First-principles data

Task: estimate the r2SCAN+rVV10 result for Ca5Sb3O (I4/mcm, tetragonal) (remark: has imaginary modes).
Answer: most imaginary phonon frequency -34 cm-1 and maximum phonon wavenumber 443 cm-1

Task: estimate the r2SCAN+U result for Ba3CoO4 (C2/c) (remark: has imaginary modes).
Answer: most imaginary phonon frequency -223 cm-1, maximum phonon wavenumber 622 cm-1 and frequency of the highest longitudinal optical (LO) mode at the Γ point 618 cm-1

Q: What does r2SCAN+rVV10 give for C8H16CuF6N4O4V (P2/c, monoclinic) (remark: has imaginary modes)?
A: The most imaginary phonon frequency is -36 cm-1, the maximum phonon wavenumber is 3730 cm-1 and the frequency of the highest longitudinal optical (LO) mode at the Γ point is 3730 cm-1.

Task: estimate the r²SCAN result for Fr2KGa3F12 (R-3m, rhombohedral) (remark: has imaginary modes).
Answer: most imaginary phonon frequency -37 cm-1, maximum phonon wavenumber 636 cm-1 and frequency of the highest longitudinal optical (LO) mode at the Γ point 636 cm-1

Q: What does r²SCAN give for CaHfO3 (P4mm, tetragonal) (remark: has imaginary modes)?
A: The most imaginary phonon frequency is -169 cm-1, the maximum phonon wavenumber is 869 cm-1 and the frequency of the highest longitudinal optical (LO) mode at the Γ point is 778 cm-1.

Task: estimate the r²SCAN result for Sr2Ca(PO4)2 (R-3m, rhombohedral) (remark: has imaginary modes).
Answer: most imaginary phonon frequency -55 cm-1, maximum phonon wavenumber 1198 cm-1 and frequency of the highest longitudinal optical (LO) mode at the Γ point 1197 cm-1

Task: estimate the r²SCAN result for Ba2ZnTeO6 (R-3m) (remark: has imaginary modes).
Answer: most imaginary phonon frequency -36 cm-1, maximum phonon wavenumber 752 cm-1 and frequency of the highest longitudinal optical (LO) mode at the Γ point 752 cm-1

Q: What does r²SCAN give for SrSn2F6 (C2/c, monoclinic) (remark: has imaginary modes)?
A: The most imaginary phonon frequency is -11 cm-1, the maximum phonon wavenumber is 482 cm-1 and the frequency of the highest longitudinal optical (LO) mode at the Γ point is 482 cm-1.

Q: What does r2SCAN+U give for Mn2ScTaO6 (P21/c, monoclinic) (remark: has imaginary modes)?
A: The most imaginary phonon frequency is -46 cm-1 and the maximum phonon wavenumber is 789 cm-1.

Task: estimate the r²SCAN result for paraelectric hexagonal YGaO3 (remark: has imaginary modes).
Answer: most imaginary phonon frequency -119 cm-1 and maximum phonon wavenumber 733 cm-1

Q: What does r2SCAN+U+rVV10 give for Bi2NiF8 (C2/m, monoclinic) (remark: has imaginary modes)?
A: The most imaginary phonon frequency is -14 cm-1, the maximum phonon wavenumber is 481 cm-1 and the frequency of the highest longitudinal optical (LO) mode at the Γ point is 481 cm-1.

Task: estimate the r²SCAN result for LaAg2F6 (C2/m, monoclinic) (remark: has imaginary modes).
Answer: most imaginary phonon frequency -19 cm-1

Q: What does r2SCAN+U give for Y2NiF8 (C2/m, monoclinic) (remark: has imaginary modes)?
A: The most imaginary phonon frequency is -57 cm-1, the maximum phonon wavenumber is 658 cm-1 and the frequency of the highest longitudinal optical (LO) mode at the Γ point is 658 cm-1.

Task: estimate the r²SCAN result for CaIn2F8 (C2/m, monoclinic) (remark: has imaginary modes).
Answer: most imaginary phonon frequency -83 cm-1, maximum phonon wavenumber 529 cm-1 and frequency of the highest longitudinal optical (LO) mode at the Γ point 513 cm-1

Q: What does r²SCAN give for Ti2Co (Fd-3m, cubic) (remark: has imaginary modes)?
A: The most imaginary phonon frequency is -57 cm-1 and the maximum phonon wavenumber is 308 cm-1.

Q: What does r²SCAN give for MgTa2N4 (Cmcm, orthorhombic) (remark: has imaginary modes)?
A: The most imaginary phonon frequency is -31 cm-1, the maximum phonon wavenumber is 874 cm-1 and the frequency of the highest longitudinal optical (LO) mode at the Γ point is 874 cm-1.

Q: What does r²SCAN give for andalusite-type Al2GeO5 (remark: has imaginary modes)?
A: The most imaginary phonon frequency is -26 cm-1 and the maximum phonon wavenumber is 1006 cm-1.

Q: What does r2SCAN+rVV10 give for AgNbO(SeO3)2 (Cmcm, orthorhombic) (remark: has imaginary modes)?
A: The most imaginary phonon frequency is -112 cm-1 and the maximum phonon wavenumber is 915 cm-1.

Task: estimate the r²SCAN result for RbSc(SO4)2 (P-3m1, trigonal) (remark: has imaginary modes).
Answer: most imaginary phonon frequency -81 cm-1, maximum phonon wavenumber 1298 cm-1 and frequency of the highest longitudinal optical (LO) mode at the Γ point 1298 cm-1

Q: What does r²SCAN give for CaTiN2 (P4/nmm, tetragonal) (remark: has imaginary modes)?
A: The most imaginary phonon frequency is -22 cm-1, the maximum phonon wavenumber is 877 cm-1 and the frequency of the highest longitudinal optical (LO) mode at the Γ point is 877 cm-1.

Task: estimate the r²SCAN result for CaRuO3 (P6322) (remark: has imaginary modes).
Answer: most imaginary phonon frequency -214 cm-1

Q: What does r²SCAN give for Sn6SiO8 (F-43m, cubic) (remark: has imaginary modes)?
A: The most imaginary phonon frequency is -89 cm-1, the maximum phonon wavenumber is 860 cm-1 and the frequency of the highest longitudinal optical (LO) mode at the Γ point is 860 cm-1.

Task: estimate the r2SCAN+rVV10 result for Na2Hf(OH)6 (R-3, rhombohedral) (remark: has imaginary modes).
Answer: most imaginary phonon frequency -236 cm-1, maximum phonon wavenumber 3802 cm-1 and frequency of the highest longitudinal optical (LO) mode at the Γ point 3802 cm-1

Task: estimate the r2SCAN+rVV10 result for CsLaSnI6 (P312) (remark: has imaginary modes).
Answer: most imaginary phonon frequency -11 cm-1, maximum phonon wavenumber 159 cm-1 and frequency of the highest longitudinal optical (LO) mode at the Γ point 159 cm-1

Q: What does r²SCAN give for YB3O6 (Ibam, orthorhombic) (remark: has imaginary modes)?
A: The most imaginary phonon frequency is -62 cm-1, the maximum phonon wavenumber is 1547 cm-1 and the frequency of the highest longitudinal optical (LO) mode at the Γ point is 1544 cm-1.

Task: estimate the r2SCAN+U result for β-CsCoO2 (remark: has imaginary modes).
Answer: most imaginary phonon frequency -52 cm-1 and maximum phonon wavenumber 804 cm-1

Q: What does r²SCAN give for Sr2SmCu2NbO8 (I4/mcm, tetragonal) (remark: has imaginary modes)?
A: The most imaginary phonon frequency is -88 cm-1 and the maximum phonon wavenumber is 855 cm-1.

Q: What does r2SCAN+U give for Sr2MnZrO6 (Fm-3m) (remark: has imaginary modes)?
A: The most imaginary phonon frequency is -91 cm-1 and the maximum phonon wavenumber is 830 cm-1.

Q: What does r2SCAN+U give for BaCaCoO4 (P21/m) (remark: has imaginary modes)?
A: The most imaginary phonon frequency is -41 cm-1, the maximum phonon wavenumber is 775 cm-1 and the frequency of the highest longitudinal optical (LO) mode at the Γ point is 772 cm-1.

Q: What does r²SCAN give for PdHfF6 (Fm-3m, cubic) (remark: has imaginary modes)?
A: The most imaginary phonon frequency is -34 cm-1 and the maximum phonon wavenumber is 665 cm-1.

Q: What does r2SCAN+rVV10 give for As4Se2S3 (C2/c, monoclinic) (remark: has imaginary modes)?
A: The most imaginary phonon frequency is -14 cm-1 and the maximum phonon wavenumber is 372 cm-1.

Q: What does r²SCAN give for Ba2YTaO6 (Fm-3m) (remark: has imaginary modes)?
A: The most imaginary phonon frequency is -74 cm-1 and the maximum phonon wavenumber is 826 cm-1.